* Ag2HgSI2 in Cmc21, No. 36: HSE06 hybrid DFT calculated E_g 2.4 eV
* LiCu3S8 in C2/m, No. 12: r2SCAN meta-GGA formation energy ΔE_cp relative to the most competing phases 23 meV/atom, cohesion energy 3.39 eV per atom